First-principles data

formula; space group; system; method; E_f [eV per atom]
TiWSn2; P-3m1; -; r2SCAN; -0.09
Rh5AuC4; P-3; -; r2SCAN; 0.09
BaCaPtAs2; P63mc; -; r2SCAN; -1.08
CaFeIn3O4; C2/m; -; r2SCAN; -1.68
SiSe3; P21/c; -; r²SCAN+rVV10; -0.33
ordered FeSn0.5Ge0.5; P6/mmm; -; r2SCAN; 0.05
ZrC2N4; R3c; -; r²SCAN+rVV10; -0.61
Cs2PtI4Cl2; C2/m; -; r2SCAN; -1.14
In3MoO6; Ia-3; -; r²SCAN+U; -1.95
Ti2RuO6; Cmmm; -; r2SCAN; -2.58
Cu2SiTe3; Imm2; -; r²SCAN+rVV10; -0.09
LaHfSbO5; P42mc; non-spin-polarized; r²SCAN+rVV10; -3.08
AgGaO2; I-42d; -; r²SCANh; -1.36
Ru2WGa; Fm-3m; -; PBEsol; -0.12
CaSiAs2S6; P-1; no spin; r2SCAN; -0.74
AuRuO2; Cmc21; -; r2SCAN; -0.81